Simulation summary

crystal & space group & functional & result \\
\hline
Sc₂TiIn₃ & Cmmm & DFT (r2SCAN) & ΔH_f -0.46 eV per atom \\
TlAgMn₂Br₆ & C2/c & r2SCAN+U+rVV10 & mean Bader charge on thallium atoms 0.70 e; mean Bader charge on silver atoms 0.51 e; mean Bader charge on manganese atoms 1.32 e; mean Bader charge on bromine atoms -0.64 e \\
Ca₂NiIr₂ & Immm & DFT (r2SCAN) & N_3d(E_F) of Ca in states/(eV·Ca atom) 0.12; N_3d(E_F) of Ni in states/(eV·Ni atom) 0.54; N_5d(E_F) of Ir in states/(eV·Ir atom) 0.50 \\
CoRe₂O₈·4H₂O & P1̄ & r2SCAN+U+rVV10 & volume magnetization μ_0M 0.14 T \\